## the reaction CH3CH2OH* → CH2CH2OH* + H* on Ru(0001) precovered with 0.6 cymene per nm², 1.59 nm² cell, cymene: p-cymene
r2SCAN+rVV10//rev-vdW-DF2 results
remark: the same calculation in rev-vdW-DF2 missed its lab check on clean surfaces' barriers; the clean surface's cell may differ in width
transition-state destabilization relative to the clean surface, both energies referenced to the gas (positive = less stable): 0.21 eV

## amorphous SiO2 with a surface OH density of 4.1 nm⁻², gain peak (mostly the O-H stretch of hydrogen-bonded OH bonded to Si; the higher in wavenumber of 2 such) in the infrared difference spectrum (after less before, reacting groups only, field normal to the surface, 20 cm-1 line width) of the step O-H* + Si(nPr)(OMe)3 → O-Si(OMe)3* + C3H8, 1.5 nm² per periodic cell
r2SCAN+rVV10 results
remark: not checked against measurements; one small patch, and a learned potential made the glass; the product may have lower forms
IR intensity gain per cell, expressed as a single line of equal peak height: 100 km/mol

## amorphous 4:1:1 indium-gallium-zinc oxide, O atom (neighbours Ga at 1.94 Å (which has 3 O), In at 2.05 Å (4 O), In at 2.30 Å (6 O), In at 2.33 Å (6 O); 3.17 Å from the defect) at an O vacancy holding one H (charge -1; as H on metal; the missing O was bonded to 2 In, 1 Ga and 1 Zn; nearest metals In at 1.7 Å, Ga at 1.8 Å, Zn at 2.3 Å, In at 2.5 Å and Zn at 3.8 Å)
r2SCAN ΔSCF results
remark: not checked against measurements; a learned potential made the glass; metals trap two of the electrons, and in HSE06 such forms are almost never as stable as charge +1; without the cell's charged background, about 0.2 eV higher per unit of positive charge
O 1s chemical shift in binding energy, referenced to the average of all O sites in the defect-free film: 0.20 eV

## GaAlSb2 (space group P-4m2), Pd atom occupying an Al lattice site (Pd_Al), chemically ordered alloy
DFT-HSE06 results
remark: a further charge may be stable
highest thermodynamically stable charge state: 0.00 e

## interstitial O in amorphous In-Ga-Zn oxide (In:Ga:Zn = 1:1:4), at a site where it rests at charge 0 as a peroxide ion, with O bonded to Zn at 2.00 Å, In at 2.20 Å, and O bonded to Zn at 1.97 Å, Zn at 1.99 Å, Fermi level at the conduction band minimum, against ½O2
DFT-HSE06 results
remark: a learned potential made the glass; not checked against measurements, and a related check on crystals missed; one site in one model; includes a lasting rearrangement of the glass
E_f (q = -2): -1.26 eV

## (-111)-oriented monoclinic HfO2 after surface hydroxylation (2.3 × 10¹⁴ terminal and 2.3 × 10¹⁴ bridging OH groups/cm²), Si atom (bonded to 3 H, and to O of the surface) of intact adsorbed SiH3Cl, adsorption density 0.76 nm⁻²
r2SCAN ΔSCF on r2SCAN+rVV10 geometries results
remark: its lab check passed, but had no case like this; partly dissociated, with a bond stretched by over 18%; at best metastable, as a reacted form is lower
Si 2p3/2 binding energy (referenced to the vacuum level of the adsorbate-free surface, calibrated to one measured line): 106.24 eV

## reaction Al(iPr-amd)I* → Al(iPr-amd)* + I* on Al-terminated Ni2Al3(10-11), iPr-amd: N,N'-diisopropylacetamidinate
harmonic transition-state theory on RPBE//rev-vdW-DF2 results
log10 k_f(200 °C) in s⁻¹: 13.0
log10 k_f(300 °C) in s⁻¹: 13.1
log10 k_f(400 °C) in s⁻¹: 13.1
300 °C reverse rate constant per site at unit coverages, log10(k/s⁻¹): 11.7

## diffusion of the pair of substitutional Nb and a vacancy on Ni sites in bulk CsCl-type NiAl
DFT-r2SCAN results
remark: not checked against measurements
diffusion barrier: 2.75 eV

## splitting of surface-bound SiH2I2 into adsorbed SiHI2 and one hydrogen adatom on the silicon-terminated (112) face of tetragonal WSi2 precovered with 12.9 oxygen atoms per square nanometer, slab cell with a surface area of 1.24 nm²
optB88-vdW//rev-vdW-DF2 results
remark: the same calculation in rev-vdW-DF2 missed its lab check on clean surfaces' barriers; the surface itself rearranges; may include a further rebuilding of the surface
activation barrier for the back reaction starting from separately adsorbed products: 1.56 eV
transition-state energy relative to the gas-phase reactant: 0.37 eV

## the reaction HCOOH* → HCO* + OH* on Mo(110) precovered with 1.7 C6H6 per nm², 1.75 nm² cell
r2SCAN+rVV10//rev-vdW-DF2 results
remark: the same calculation in rev-vdW-DF2 missed its lab check on clean surfaces' barriers; any barrier to entering the layer is left out
transition-state energy relative to the gas-phase reactant: -1.75 eV

## bare Cu(100) surface, Cl atom (in Cl3Si; bonded to Si, and to Cu of the surface; one of 2 alike) of reacted SiCl4 (split into Cl3Si (on Cu) and Cl (on Cu)), adsorption density 0.99 nm⁻²
r2SCAN ΔSCF on r2SCAN+rVV10 geometries results
remark: not checked against measurements; other products may be lower
BE(Cl 2p3/2) + Φ(adsorbate-free surface) − BE(Cl 2p3/2, Cl bonded to Si in SiCl4 gas): -2.88 eV
Cl 2p3/2 BE shift, initial-state part (adsorbate-free surface WF added, reference: Cl bonded to Si in gas-phase SiCl4): -0.13 eV
Cl 2p3/2 BE shift due to final-state effects, referenced to Cl bound to Si in SiCl4 vapor (WF of the adsorbate-free surface added to the BE): -2.75 eV

## amorphous 1:4:1 indium-gallium-zinc oxide, In atom (bonded to 5 O; 3.78 Å from the defect) at an O vacancy holding one H (charge -1; as H on metal; the missing O was bonded to 2 Ga and 1 Zn; nearest metals Zn at 1.6 Å, Ga at 1.7 Å, Ga at 1.9 Å, Ga at 3.2 Å and Ga at 3.2 Å)
DFT-r2SCAN results
remark: such values missed their lab check, which had only other elements; a learned potential made the glass; metals trap two of the electrons, and in HSE06 such forms are almost never as stable as charge +1
¹¹⁵In C_Q: -293 MHz
EFG asymmetry parameter η: 0.70

## W (space group Im-3m), Ar trapped at a vacancy, Ar next to 14 W
RPBE on rescaled r2SCAN geometries results
remark: not checked against measurements; the small cell strains the interstitial, raising its energy
ZPE-uncorrected E_bind(Ar_i–vacancy) with attraction taken as positive: 8.67 eV
zero-point-corrected vacancy binding energy E_bind of interstitial Ar (ZPE from r2SCAN, positive when binding is favorable): 8.72 eV

## otherwise H-passivated (110) surface of Si, band of the Si-Cl stretch of Cl bonded to Si (mixed with the motion of the slab's own bonds; one mode per cell) at the reacting site after the step BCl3(g) → BCl2* + Cl* (at two bonded surface atoms (bare Si and bare Si)), 1.3 nm² per periodic cell
DFT-PBEsol results
remark: not checked against measurements; the product may have lower forms; rough, from few k-points
infrared band strength per cell, summed over the two in-plane axes: 35 km/mol

## C (space group Fd-3m), substitutional Zr (Zr_C), total spin moment of 1 μB in the +1 charge state and 0 μB in the 0 charge state
HISS results
remark: this method missed its lab check
(0/+) donor level above the valence band: 0.76 eV
(0/+) donor level below the conduction band: 5.26 eV

## amorphous In-Ga oxide (In:Ga = 1:2), In atom (bonded to 6 O; 3.21 Å from the defect) at interstitial H (charge -1; as a hydroxyl; nearest metals Ga at 2.4 Å, Ga at 2.5 Å, Ga at 2.8 Å, In at 2.9 Å and In at 3.2 Å)
HSE06 on r2SCAN geometries results
remark: such values missed their lab check, which had only other elements; a learned potential made the glass; metals trap two of the electrons, and in HSE06 such forms are almost never as stable as charge +1; includes a lasting rearrangement of the glass
¹¹⁵In C_Q: 257 MHz